Computed values

Sr2Pt5Ga4 [Fmmm] by r²SCAN -> quadrupole coupling size (Ga) 37.7 MHz, highest NQR line (Ga) 19.8 MHz
Sr3Co2O5Cl2 [Imm2] by r2SCAN+U -> quadrupole coupling size (Cl) 3.35 MHz, highest NQR line (Cl) 1.68 MHz
C18H20Cu2I2N2O4S2 [P-1] by r2SCAN+rVV10 -> quadrupole coupling size (Cu) 20.1 MHz, highest NQR line (Cu) 10.3 MHz, field gradient Vzz (S) -21.8 ×10²¹ V/m², field gradient's asymmetry (S) 0.66, quadrupole coupling size (S) 36.7 MHz, highest NQR line (S) 19.6 MHz
Ba2Cu2In [C2/c] by r²SCAN -> quadrupole coupling size (Cu) 35.9 MHz, highest NQR line (Cu) 18.2 MHz, field gradient Vzz (In) 3.95 ×10²¹ V/m², field gradient's asymmetry (In) 0.14, quadrupole coupling size (In) 73.8 MHz, highest NQR line (In) 12.3 MHz
Co2GaAl [P4/mmm] by r²SCAN -> quadrupole coupling size (Ga) 2.68 MHz, highest NQR line (Ga) 1.34 MHz, field gradient Vzz (Al) -0.66 ×10²¹ V/m², field gradient's asymmetry (Al) 0.00, quadrupole coupling size (Al) 2.34 MHz, highest NQR line (Al) 0.701 MHz
Chevrel-phase NaMo6Se8 by r²SCAN -> quadrupole coupling size (Mo) 1.22 MHz, highest NQR line (Mo) 0.325 MHz
LaPtCuGe2 [P4/nmm] by r²SCAN -> quadrupole coupling size (Cu) 9.27 MHz, highest NQR line (Cu) 4.64 MHz
double perovskite Gd2MgIrO6 by r²SCAN -> quadrupole coupling size (Mg) 3.60 MHz, highest NQR line (Mg) 1.05 MHz
La2Cu4InGa3 [P-4m2] by r²SCAN -> quadrupole coupling size (In) 165 MHz, highest NQR line (In) 27.6 MHz
Ba2SrCaPt [P4/mmm] by r²SCAN -> quadrupole coupling size (Sr) 56.5 MHz, highest NQR line (Sr) 9.42 MHz, field gradient Vzz (Ca) -0.04 ×10²¹ V/m², field gradient's asymmetry (Ca) 0.00, quadrupole coupling size (Ca) 0.044 MHz, highest NQR line (Ca) 0.009 MHz
Ba2CaZn3F12 [R-3m] by r²SCAN -> quadrupole coupling size (Ca) 4.21 MHz, highest NQR line (Ca) 0.902 MHz, field gradient Vzz (Zn) 4.09 ×10²¹ V/m², field gradient's asymmetry (Zn) 0.17, quadrupole coupling size (Zn) 12.1 MHz, highest NQR line (Zn) 3.60 MHz
ScNi2RhB [P4/mmm] by r²SCAN -> quadrupole coupling size (B) 0.063 MHz, highest NQR line (B) 0.031 MHz
C7H5ONS [P21] by r2SCAN+rVV10 -> quadrupole coupling size (N) 3.05 MHz, highest NQR line (N) 2.55 MHz, field gradient Vzz (S) 20.5 ×10²¹ V/m², field gradient's asymmetry (S) 0.70, quadrupole coupling size (S) 34.4 MHz, highest NQR line (S) 18.5 MHz
Sc3Zr3FeSb2 [P-62m] by r²SCAN -> quadrupole coupling size (Sb) 16.2 MHz, highest NQR line (Sb) 4.86 MHz
Hf6CuIn2 [P-62m] by r²SCAN -> quadrupole coupling size (In) 321 MHz, highest NQR line (In) 53.5 MHz
CaBi2F8 [C2/m] by r²SCAN -> quadrupole coupling size (Bi) 158 MHz, highest NQR line (Bi) 25.3 MHz
Ba4AsSBr2 [P2/m] by r2SCAN+rVV10 -> quadrupole coupling size (S) 1.74 MHz, highest NQR line (S) 0.976 MHz
RbLiTeO3·2H2O [P1] by r²SCAN -> quadrupole coupling size (Li) 0.085 MHz, highest NQR line (Li) 0.044 MHz, field gradient Vzz (Te) -41.2 ×10²¹ V/m², field gradient's asymmetry (Te) 0.03
HfTiAuIn [P4mm] by r²SCAN -> quadrupole coupling size (Ti) 11.4 MHz, highest NQR line (Ti) 2.44 MHz, field gradient Vzz (In) -13.8 ×10²¹ V/m², field gradient's asymmetry (In) 0.00, quadrupole coupling size (In) 258 MHz, highest NQR line (In) 43.0 MHz
Rb2Ga2O(PO4)2 [P-1] by r²SCAN -> quadrupole coupling size (Ga) 24.0 MHz, highest NQR line (Ga) 12.2 MHz, field gradient Vzz (P) -4.47 ×10²¹ V/m², field gradient's asymmetry (P) 0.13
Li2CuBr2Cl [Cmc21] by r²SCAN -> quadrupole coupling size (Cu) 4.21 MHz, highest NQR line (Cu) 2.15 MHz, field gradient Vzz (Br) 8.78 ×10²¹ V/m², field gradient's asymmetry (Br) 0.04, quadrupole coupling size (Br) 65.6 MHz, highest NQR line (Br) 32.8 MHz
SrIrSbO6 [P-31c] by r²SCAN -> quadrupole coupling size (Sb) 85.5 MHz, highest NQR line (Sb) 25.7 MHz, field gradient Vzz (O) -7.75 ×10²¹ V/m², field gradient's asymmetry (O) 0.99, quadrupole coupling size (O) 4.80 MHz, highest NQR line (O) 1.27 MHz
Ti2Rh5Ga [Pbam] by r²SCAN -> quadrupole coupling size (Ga) 14.8 MHz, highest NQR line (Ga) 7.71 MHz
Ca3Ni6PtB2 [R-3m] by r²SCAN -> quadrupole coupling size (B) 0.405 MHz, highest NQR line (B) 0.202 MHz